optB88-vdW//rev-vdW-DF2 run on CH3CH(CH3)OH* → CH3CH(CH2)OH* + H* on ethylbenzene-precovered Mo(110) (1.7 molecules/nm²), 1.75 nm² cell, PhEt: ethylbenzene (remark: the same calculation in rev-vdW-DF2 missed its lab check on clean surfaces' barriers; the search may have missed a lower arrangement of the layer) finished: activation barrier from the adsorbed reactant = 0.85 eV
RPBE//rev-vdW-DF2 run on H atom transfer from adsorbed CH3C to the Al-terminated NiAl(100) surface, leaving CH2C* finished: activation barrier from the adsorbed reactant = 1.48 eV
optB88-vdW//rev-vdW-DF2 run on H2O2(ads) → 2 OH(ads) on Rh(111) with 11.9 preadsorbed O atoms per nm², 1.01 nm² surface supercell (remark: the same calculation in rev-vdW-DF2 missed its lab check on clean surfaces' barriers) finished: activation barrier from the adsorbed reactant = 0.39 eV, reverse activation barrier from the separately adsorbed products = 1.52 eV
RPBE//rev-vdW-DF2 run on decomposition of chemisorbed or physisorbed Al(C2H5)F to surface-bound Al(C2H5) and F on Al/Ru-terminated RuAl(110) (remark: the top lies below the separated reactants or products) finished: activation barrier from the adsorbed reactant = 0.38 eV
RPBE//rev-vdW-DF2 run on reaction CNH* → NH* + C* on Al/Cu-terminated η2-CuAl(001) (axes b < c < a) (remark: the surface itself rearranges) finished: activation barrier from the adsorbed reactant = 1.17 eV
r2SCAN+rVV10//rev-vdW-DF2 run on the reaction C2H6* → C2H5* + H* on Si-terminated Mo5Si3(110) (remark: the same calculation in rev-vdW-DF2 missed its lab check; the barrier may be too low, as DFT didn't follow the whole path) finished: activation barrier from the adsorbed reactant = 1.04 eV, energy of the transition state relative to the gas-phase reactant = 0.78 eV
r2SCAN+rVV10//rev-vdW-DF2 run on Cl loss from adsorbed SiCl4 to give SiCl3* and Cl* on the Ni/Si termination of NiSi(111) after preadsorption of 1.7 CH2CHCH2/nm², 1.16 nm² surface supercell (remark: the same calculation in rev-vdW-DF2 missed its lab check on clean surfaces' barriers; DFT didn't follow the whole path) finished: activation barrier from the adsorbed reactant = 0.54 eV, energy of the transition state relative to the gas-phase reactant = 0.05 eV, energy of the transition state less that on the clean surface, both relative to the gas = -0.11 eV
rev-vdW-DF2 run on reaction Ti(C6H6)2* → Ti(cyclo[CCHCHCHCHCH])(C6H6)* + H* on Si-terminated C54-TiSi2(111) precovered with 13.2 H per nm², 1.82 nm² surface supercell (remark: this method missed its lab check on clean surfaces' barriers; the surface itself rearranges; the layer rearranges into a lower form than its reference; the layer has a lower arrangement that the search missed; counts from the reactant's rearranged layer; the search may have missed a lower arrangement of the layer; may include a further rebuilding of the surface) finished: activation barrier from the adsorbed reactant = 0.93 eV
rev-vdW-DF2 run on the reaction WOF4* → WF4* + O* on Si-terminated tetragonal WSi2(112) precovered with 6.4 Cl per nm², 1.24 nm² cell (remark: this method missed its lab check on clean surfaces' barriers; the surface itself rearranges; the layer has a lower arrangement that the search missed; the saddle has no imaginary mode on a rigid slab; may include a further rebuilding of the surface) finished: activation barrier from the adsorbed reactant = 1.81 eV
rev-vdW-DF2 run on cleavage of SiH2I2* into SiH2I* and I* on the (100) face of Co/Si-terminated CoSi predosed with 2.6 acac per square nanometre, 1.56 nm² cell, acac: acetylacetonate (remark: this method missed its lab check on clean surfaces' barriers; it may split as it lands) finished: activation barrier from the adsorbed reactant = 0.25 eV
RPBE//rev-vdW-DF2 run on reaction Al(CH3CH(CH2)CH3)3* → Al(CH3CH(CH2)CH3)2* + CH3CH(CH2)CH3* on Al-terminated θ-CuAl2(001) precovered with 7.1 Cl per nm², 1.83 nm² surface supercell (remark: the surface itself rearranges; it may split as it lands; the layer rearranges into a higher form than its reference, and a lower one may exist; the reactant is unbound in this method, so this means little) finished: activation barrier from the adsorbed reactant = 2.06 eV
rev-vdW-DF2 run on the reaction NH* → H* + N* on Ir(100) (remark: this method missed its lab check) finished: activation barrier from the adsorbed reactant = 1.15 eV
rev-vdW-DF2 run on N2H4(ads) → 2 NH2(ads) on Ru(0001) with 11.8 preadsorbed F atoms per nm², 1.02 nm² surface supercell (remark: this method missed its lab check on clean surfaces' barriers) finished: activation barrier from the adsorbed reactant = 1.60 eV, reverse activation barrier from the separately adsorbed products = 1.27 eV, energy of the transition state less that on the clean surface, both relative to the gas = -0.06 eV
r2SCAN+rVV10//rev-vdW-DF2 run on surface reaction CCHCHCHCHC_ads → CCHCHCCHC_ads + H_ads on tetragonal MoSi2(110) terminated by both Mo and Si atoms (remark: the same calculation in rev-vdW-DF2 missed its lab check; the barrier may be too low, as DFT didn't follow the whole path) finished: activation barrier from the adsorbed reactant = 1.02 eV
rev-vdW-DF2 run on reaction Mo((CH3)3CN)2(N(CH3)2)2(NH3)* → Mo((CH3)3CN)2(N(CH3)2)2(NH2)* + H* on Mo/N-terminated β-Mo2N(001) (remark: this method missed its lab check; the program warned about an electronic state; a much lower path may exist) finished: activation barrier from the adsorbed reactant = 2.47 eV
rev-vdW-DF2 run on reaction Ti(N(CH3)2)2Cl2* → Ti(N(CH3)2)Cl2* + N(CH3)2* on Al-terminated γ-TiAl(110) precovered with 3.7 CH3CH(CH2)CH3 per nm², 1.37 nm² surface supercell (remark: this method missed its lab check on clean surfaces' barriers; the surface itself rearranges; the layer rearranges into a higher form than its reference, and a lower one may exist; may include a further rebuilding of the surface) finished: activation barrier from the adsorbed reactant = 2.12 eV, energy of the transition state relative to the gas-phase reactant = 1.58 eV
RPBE//rev-vdW-DF2 run on AlH–F bond-breaking step AlHF* → AlH* + F* on Al-terminated D023-ZrAl3(110) finished: activation barrier from the adsorbed reactant = 0.40 eV
r2SCAN+rVV10//rev-vdW-DF2 run on H-elimination step cyclo[CCCHCHCH]* → cyclo[CCCCHCH]* + H* on a Ti5Si3(0001) slab with Si/Ti termination (remark: the same calculation in rev-vdW-DF2 missed its lab check; run without spin, with rev-vdW-DF2's change with spin added; the program warned about an electronic state) finished: activation barrier from the adsorbed reactant = 1.36 eV
optB88-vdW//rev-vdW-DF2 run on reaction SiH3CH3* → CH3* + SiH3* on Ni-terminated δ-Ni2Si(100) (axes b < a < c) precovered with 5.7 CO per nm², 1.05 nm² surface supercell (remark: the same calculation in rev-vdW-DF2 missed its lab check on clean surfaces' barriers; the layer rearranges into a higher form than its reference, and a lower one may exist; only an estimate, as no saddle converged) finished: activation barrier from the adsorbed reactant = 1.91 eV, reverse activation barrier from the separately adsorbed products = 1.51 eV, energy of the transition state relative to the gas-phase reactant = 0.57 eV
RPBE//rev-vdW-DF2 run on reaction Hf(MeCp)(NH3)* → Hf(MeCp)(NH2)* + H* on Hf/N-terminated HfN(100) (remark: the barrier may be too low, as DFT didn't follow the whole path) finished: activation barrier from the adsorbed reactant = 0.45 eV
optB88-vdW//rev-vdW-DF2 run on reaction Co(tmeda)Cl2* → CoCl2* + tmeda* on Si-terminated CoSi2(111) precovered with 8.1 Cl per nm², 1.49 nm² cell, tmeda: tetramethylethylenediamine (remark: the same calculation in rev-vdW-DF2 missed its lab check on clean surfaces' barriers; the surface itself rearranges; only an estimate, as no saddle converged) finished: activation barrier from the adsorbed reactant = 2.28 eV, energy of the transition state relative to the gas-phase reactant = 1.14 eV
r2SCAN+rVV10//rev-vdW-DF2 run on I loss from adsorbed AlI3 to give AlI2* and I* on the Al/Sc termination of Al3Sc(111) after preadsorption of 4.3 N(CH3)2/nm², 1.16 nm² surface supercell (remark: the same calculation in rev-vdW-DF2 missed its lab check on clean surfaces' barriers; an adsorbed state may be short-lived; the layer rearranges into a higher form than its reference, and a lower one may exist) finished: activation barrier from the adsorbed reactant = 0.85 eV
r2SCAN+rVV10//rev-vdW-DF2 run on elementary step IrCl(CO)3* → Ir(CO)3* + Cl* on IrAl(110) (Al/Ir termination, Ir precoverage 15.6 nm⁻²), 1.02 nm² surface supercell (remark: the same calculation in rev-vdW-DF2 missed its lab check on clean surfaces' barriers; it may split as it lands) finished: activation barrier from the adsorbed reactant = 0.16 eV